First-principles data

When gaseous Zr(NMe2) (name: (dimethylamido)zirconium) is calculated with ωB97M-V//ωB97X-D3(BJ) (remark: a ground state's spin is unsure), the Zr 5s share of the orbital emptied by vertical ionization is 86 %, the Zr 4d share of the orbital emptied by vertical ionization is 9 %, the share of the orbital emptied by vertical ionization that lies outside the free atoms' occupied shells is 4 % and the root-mean-square radius of the orbital emptied by vertical ionization is 2.1 Å.

When gaseous ZrOCl (name: chlorooxozirconium) is calculated with ωB97M-V//ωB97X-D3(BJ), the Zr 5s share of the orbital emptied by vertical ionization is 49 %, the Zr 4d share of the orbital emptied by vertical ionization is 42 %, the share of the orbital emptied by vertical ionization that lies outside the free atoms' occupied shells is 7 % and the root-mean-square radius of the orbital emptied by vertical ionization is 1.8 Å.

We ran ωB97M-V//ωB97X-D3(BJ) on gaseous Zr(NH2)(NMe2) (name: amido(dimethylamido)zirconium) (remark: a ground state's spin is unsure; spin-contaminated; not a one-electron transition, so may not be a spectrum's first strong band) and found that its Zr 5s share of the orbital emptied by vertical ionization is 48 %, its Zr 4d share of the orbital emptied by vertical ionization is 44 %, its share of the orbital emptied by vertical ionization that lies outside the free atoms' occupied shells is 6 % and its root-mean-square radius of the orbital emptied by vertical ionization is 1.8 Å.